According to r²SCAN, an O atom (bonded to 2 In, 1 Ga and 1 Zn; 3.50 Å from the defect) at interstitial H (charge -1; as a hydroxyl; nearest metals Zn at 2.2 Å, Zn at 2.3 Å, In at 2.5 Å, In at 2.6 Å and In at 2.7 Å) in a-InGaZnO₄ (cooling rate 270 K/ps) (remark: not checked against measurements; a learned potential made the glass; metals trap two of the electrons, and in HSE06 such forms are almost never as stable as charge +1; includes a lasting rearrangement of the glass; without the cell's charged background, about 0.2 eV higher per unit of positive charge; with the core hole its sign may differ) has an O 1s binding energy shift in the initial-state approximation, relative to the O mean in the pristine film of 0.05 eV and an O 1s binding energy shift without final-state effects, relative to the same atom in the absence of the defect of 0.16 eV.

According to r2SCAN+rVV10, a gain peak (mostly the O-H stretch of OH bonded to Hf) in the infrared difference spectrum (after less before, reacting groups only, field normal to the surface, 20 cm-1 line width) of the step O-HfCl3* + H2O → O-HfCl2(OH)* + HCl (earlier: HfCl4 binds at O-H and loses Cl as HCl) on Q³ α-cristobalite SiO₂(101) surface (4.9 SiOH nm⁻²) (1.6 nm² surface cell) (remark: not checked against measurements; the product may have lower forms) has an IR band strength gained per cell, quoted for a single line with the same peak height of 29 km/mol.